Computed values

compound  theory  remark  minimum adatom–Ta distance in the ground-state adsorption geometry [Å]  zad − z_top(clean) at the lowest-energy site [Å]  Bader partial charge at the energetically preferred site [e]  abs(μ_spin) on the adatom (Hirshfeld, lowest site) [Bohr magnetons]
lone F atom on otherwise adsorbate-free θ-TaN(0001) with Ta as the outermost layer  rev-vdW-DF2  -  2.21  1.37  -0.76  0.00
single Mo atom adsorbed on a pseudomorphic Ta single layer on Mo(110)  r2SCAN+rVV10  the added element's arrangement is assumed  2.50  1.87  -0.44  0.00